[WC] Si6 Ta1 V1 W1 (Fmm2, No. 42), (010) surface, 15.8 Å thick layer: DOS within ~0.2 eV of E_F = 0.457 states/eV per atom
[HSE06] Ag2 Bi1 Sb1 Se4 (Imma, No. 74), As atom occupying a Se lattice site (next to 3 Ag, 1 Bi and 2 Sb), 1 in every 16 substituted (remark: doubtful: it includes the strain energy of another functional's geometry): substitution energy E_sub = 1.03 eV
[HSE06] Co2 Ir3 W1, (110) slab, ~8 Å thick, indexed on the ordered crystal's axes: computed band gap = 0.00 eV
[PBEsol] Li7TaO6 (R3), Fe substituting for Li (site 1 of 3), 1 in 28: total spin magnetic moment of the cell = 3 μ_B, largest on-site spin moment = 2.946 μ_B
[optB86b-vdW] SnGe2Si7 (Imm2): computed HOMO-LUMO gap = 0.170 eV
[r2SCAN] In2Ga2Al3N7 (R3m): formation energy from the elements = -0.81 eV atom⁻¹
[optB88-vdW] Se1 Te1 Zn2 (P4mm, No. 99): bulk modulus B_0 = 23 GPa
[PBEsol] WRu6Al5 (Cmmm), (010) surface, 6.3 Å film: WF = 4.72 eV
[r2SCAN] Ga3 Mg2 Ni1 (Cmcm, No. 63), (010) surface, 8.5 Å thick layer (remark: doubtful): DOS within ~0.2 eV of E_F = 0.370 states/eV per atom
[PBEsol] L1₂-ordered Pt3Ag, (311) surface, 5.9 Å thick layer: WF = 5.18 eV
[HSE06] O6 Ra2 Te1 Zn1 (Fm-3m, No. 225), neutral interstitial Li atom, supercell size: 30 atoms: computed largest energy gap near the Fermi level = 1.808 eV, computed HOMO-LUMO gap = 0.000 eV
[r²SCAN+SOC] Mo8 V1 (I4/mmm, No. 139), neutral vanadium-on-Mo antisite (next to 8 Mo), 27-atom supercell, Mo-rich conditions (remark: doubtful: it includes the strain energy of another functional's geometry): ΔE_f = 0.03 eV
[HSE06] NiBiAsO5 (P-1): computed largest energy gap near the Fermi level = 4.289 eV, computed HOMO-LUMO gap = 4.289 eV, largest on-site spin moment = 1.762 μ_B
[PBEsol] Ca3 Hf2 N6 Ta1 (C2/m, No. 12): bulk modulus B_0 = 191 GPa
[PET-OMAD-S (machine-learned potential)] Na1 Rb1 Se1 (P4/nmm, No. 129): volume = 30.4 Å3/atom
[r2SCAN] Ag2 B1 Pd6 (Fm-3m, No. 225), neutral Ag monovacancy, supercell size: 36 atoms: average outward movement of the atoms coordinating the defect site = -0.026 Å, largest host-atom relaxation distance = 0.028 Å
[HSE06] Cu1 Ga2 In1 O4 (P-1, No. 2), Br atom occupying an O lattice site (site 2 of 4), 1 in every 16 substituted: substitution energy E_sub = 1.90 eV
[MS-PBEl] anti-bixbyite trimagnesium dinitride, Ni atom occupying a Mg lattice site, 1 in every 24 substituted (remark: doubtful: it includes the strain energy of another functional's geometry): substitution energy E_sub = 2.44 eV
[r2SCAN] tetragonal yttrium disilicide, Hf atom occupying an Y lattice site, 1 in every 10 substituted: DOS within ~0.4 eV of E_F = 0.399 states/eV per atom
[PBEsol] Fe1 Ir9 Rh2 (P4/mmm, No. 123), Pt atom occupying a Rh lattice site, 1 in every 8 substituted: DOS within ~0.4 eV of E_F = 1.107 states/eV per atom, spin polarization near E_F = 6.99 %, total spin magnetic moment of the cell = 7.976 μ_B, largest on-site spin moment = 2.146 μ_B
[PET-MAD-S 1.6 (machine-learned potential)] Mg3La3Cu3As2P4 (Cm): formation energy from the elements = -1.04 eV atom⁻¹
[PBEsol+DMFT] N2 V1 Zr1 (I41/amd, No. 141), Cr atom occupying a vanadium lattice site, 1 in every 8 substituted (remark: not the ground state): max. long-lived d moment (PM state) = 2.655 μ_B, maximum short-time (τ = 0) d-shell moment = 2.899 μ_B
[HSE06] BaO (P63/mmc), (10-10) surface, 15.6 Å film: mean nearest-neighbour (NN) spacing = 2.567 Å, slab thickness between the outermost nuclei = 13.07 Å, shortest interatomic distance = 2.526 Å
[HSE06] Co3 Fe2, (0001) slab, film thickness ~8 Å, {111}-oriented with respect to the parent cubic axes: computed band gap = 0.00 eV